Calculated properties

## PbZnSeTe in P3m1
BLYP results
energy of formation: -0.5 eV per atom

## BiLiOSe in P4/nmm
HSE06+D3(BJ) results
energy of formation: -1.2 eV per atom

## CaGePtSi2 in I4mm
DFT-HSE06 results
energy of formation: -0.6 eV per atom

## OsTi3 in Immm
SCAN+rVV10 results
energy of formation: -0.5 eV per atom

## As4BiO16Sc3 in P2
DFT-PBEsol results
energy of formation: -2.0 eV per atom

## PbSe2Zn in I-42d
PET-OMAD-S (machine-learned potential) results
remark: doubtful: it relaxed to a cell whose proportions differ from the given one's by over 8%
energy of formation: -0.4 eV per atom

## HfTaSi in Ima2
BEEF-vdW results
energy of formation: -0.6 eV per atom

## InN6Y5 in P2/m
DFT-HSE06 results
energy of formation: -1.5 eV per atom

## HfTiSi in P-62m
r2SCAN+rVV10 results
energy of formation: -0.8 eV per atom

## H6NaRuY in F-43m
revTPSS results
energy of formation: -0.5 eV per atom

## Li2CuRh3S6 in R-3
DFT-r2SCAN results
energy of formation: -0.8 eV per atom

## RuZr2 in P-3m1
AM05 results
remark: doubtful: it includes the strain energy of another functional's geometry
energy of formation: -0.3 eV per atom